DFT results

Q: What does r²SCAN give for brittle cleavage parallel to the (100) crystallographic plane of Mo2C [Pbcn] (ζ-Fe2N type, a < c < b, cut through an atomic plane with its atoms shared between the two faces, both faces C-terminated) (remark: not checked against measurements; this cut was chosen for its relaxed work, and a flat one may break fewer bonds)?
A: The unrelaxed cleavage energy (total for both faces) is 7.12 J/m², the peak tensile stress in unrelaxed cleavage is 49.5 GPa, the separation δ at maximum traction is 0.6 Å and the unrelaxed cleavage energy per broken bond is 2.34 eV.